With harmonic transition-state theory on RPBE//rev-vdW-DF2, we obtain for the dissociation of adsorbed RuO$_2$ into adsorbed RuO and O on Ru(10$\bar{1}$1) a 200 °C forward rate constant, log10(k/s⁻¹) of 9.3, a 300 °C forward rate constant, log10(k/s⁻¹) of 10.0, a 400 °C forward rate constant, log10(k/s⁻¹) of 10.6, a base-10 logarithm of the per-site reverse rate constant in s⁻¹ at 300 °C and unit coverages of 8.4 and a base-10 logarithm of the reactive sticking coefficient at 300 °C of 0.0.
Calculations on a palladium-for-nickel substitution in nickel monosilicide (NiSi) [Pnma] with RPBE (remark: not checked against measurements) yield a defect formation energy relative to the lowest-energy Pd site at the Ni-rich limit where a native defect becomes spontaneous of 0.26 eV, a defect formation energy relative to the lowest-energy Pd site at the Si-rich limit where a native defect becomes spontaneous of 0.00 eV and an E$_f$ − E$_f$,min for Pd sites at mid-range chemical potentials of 0.00 eV.